Calculated properties

Calculations on Cd2Nb2S7 [C2/m] with PET-OMat-S (machine-learned potential) yield a shear modulus (VRH average) of 10.29 GPa, an isotropic Young's modulus in the Voigt–Reuss–Hill (VRH) scheme of 27.65 GPa, a highest phonon frequency at q = 0 for the cell used in the calculation of 421.0 1/cm, a Poisson's ratio ν_H in the Hill approximation of 0.344, a speed of sound (longitudinal, polycrystalline) of 3.517 km/s and a polycrystalline transverse sound velocity of 1.716 km/s. With HSE, we obtain for orthorhombic Sr3CaTe4 [Cmmm, No. 65] an E_f of -1.92 eV/atom. Calculations on tetragonal Ga2At3 [I4_1/amd, No. 141] with GGA-PBEsol (remark: without LO-TO splitting) yield a top zone-centre optical mode of 122 1/cm. With r²SCAN, we obtain for Cs2Na2Mg4SbAs3 [I4mm] a wavenumber of the lowest-lying optical phonon at the Brillouin zone centre (negative if imaginary) of 50.36 1/cm, a relative permittivity ε_r (electronic contribution, averaged over directions) of 6.230 and an isotropically averaged refractive index n(λ → ∞) of 2.496.